{"formula": "P at the Σ5 symmetric tilt grain boundary on the (210) plane with [001] tilt axis in fcc Cu", "case": "substituting on the most open Cu site, one solute atom per 0.86 nm²", "xc": "DFT (r2SCAN)", "remark": "this method missed its lab check", "segregation energy from a substitutional site in bulk Cu (negative if bound) [eV]": -0.03}